DFT results

acid hydrolysis of the Si–N bond in the silicon nitride cluster model Si(OH)3-NH2 by H3O⁺ in aqueous solution (no further explicit waters, etchant at 1 mol/L, associative path) was studied in ωB97M-V/SMD//B3LYP-D4 (remark: this method missed its lab check; with so few waters the separated reactants lie too high, so the etchant seems too reactive; ωB97M-V's Si-N barriers are far below those from measured etch rates), where its contribution of the gas-phase electronic energy to Δ‡G at T = 25 °C equals 58.4 kJ/mol, its ΔΔG‡_solv (continuum model, 25 °C) equals 14.6 kJ/mol, its vibrational zero-point term in the activation Gibbs energy at T = 25 °C equals -5.3 kJ/mol, its thermal enthalpy contribution to ΔG‡ at 25 °C equals -0.4 kJ/mol and its contribution of the entropy of activation to ΔG‡ at 25 °C (−TΔS‡) equals 2.0 kJ/mol.